Calculated properties

Compound  Space group  Method  Result
Ca3Cd3CoO8 (calcium cadmium cobalt oxide)  R-3m, No. 166  r2SCAN+U  nearest neighbours (Co–O) 1.94 Å; nearest neighbours (Ca–O) 2.32 Å; nearest neighbours (Cd–O) 2.33 Å
Tl2TiTe3O12  C2, No. 5  r²SCAN  nearest neighbours (Te–O) 1.87 Å; nearest neighbours (Ti–O) 1.94 Å; nearest neighbours (Tl–O) 3.01 Å
GdPSeS3  P-1  r2SCAN+rVV10  nearest neighbours (P–S) 2.00 Å; nearest neighbours (P–Se) 2.22 Å; nearest neighbours (Gd–S) 2.74 Å
Er5Ru2O12 (erbium ruthenium oxide)  C2/m, No. 12  r²SCAN  nearest neighbours (Ru–O) 1.92 Å; nearest neighbours (Er–O) 2.20 Å
intermetallic HfMnGa2  Pnma, No. 62  r²SCAN  nearest neighbours (Mn–Ga) 2.45 Å; nearest neighbours (Hf–Ga) 2.79 Å
intermetallic LaYAgGa  F-43m, No. 216  r²SCAN  nearest neighbours (La–Ag) 3.22 Å; nearest neighbours (La–Ga) 3.22 Å; nearest neighbours (Y–Ag) 3.22 Å
Ca2PdSi (calcium palladium silicide)  P21/m, No. 11  r²SCAN  nearest neighbours (Pd–Si) 2.41 Å; nearest neighbours (Ca–Pd) 2.88 Å
Ag5Al2  Immm  r²SCAN  nearest neighbours (Ag–Al) 2.81 Å; nearest neighbours (Ag–Ag) 2.82 Å
CsPbRhCl6 (cesium lead rhodium chloride)  P312, No. 149  r2SCAN+rVV10  nearest neighbours (Rh–Cl) 2.36 Å; nearest neighbours (Pb–Cl) 2.88 Å; nearest neighbours (Cs–Cl) 3.41 Å
NaBaHgAs (sodium barium mercury arsenide)  F-43m, No. 216  r2SCAN+rVV10  nearest neighbours (Ba–As) 3.34 Å; nearest neighbours (Na–Hg) 3.34 Å
KAgSc2Br8 (potassium silver scandium bromide)  P2/m, No. 10  r2SCAN+rVV10  nearest neighbours (Sc–Br) 2.59 Å; nearest neighbours (Ag–Br) 2.82 Å; nearest neighbours (K–Br) 3.04 Å
Rb3ErY2S6 (rubidium erbium yttrium sulfide)  C2/m, No. 12  r2SCAN+rVV10  nearest neighbours (Er–S) 2.74 Å; nearest neighbours (Y–S) 2.76 Å; nearest neighbours (Rb–S) 3.29 Å